DFT results

diffusion of the pair of substitutional Ni and a vacancy on Cu sites along the (112)[1-10] symmetric tilt grain boundary in θ-CuAl2 / DFT (r2SCAN) (remark: not checked against measurements) / segregation energy from the same defect in bulk CuAl2 (negative if bound): -1.00 eV